DFT results

compound, symmetry, functional, result
La4O4N, R-3m, r2SCAN+rVV10, total magnetic moment per atom 0.00 μB/atom
BeAl2SnN4, Pc, r²SCAN, bulk modulus B 189 GPa
VOsBe2, I4/mmm, r²SCAN, total magnetic moment per atom 0.00 μB/atom
monoclinic Rb₂Ge₂SiO₇, "P2₁, no. 4", HSE06, calculated minimum direct band gap 5.03 eV
tetragonal nickel nitride (Ni₂N), "P4/mmm, no. 123", r²SCAN, V/N 9.3 Å^3/atom
trigonal Ti₂BN, "P3̄m1, no. 164", r²SCAN, calculated bandgap 0.00 eV
Mn3Si, Fm-3m, r²SCAN, total magnetic moment per atom 0.25 μB/atom
orthorhombic Fe₅GeSi₂, "Cmcm, no. 63", r²SCAN, modulus of rigidity (G) 86 GPa; elastic modulus (E) 220 GPa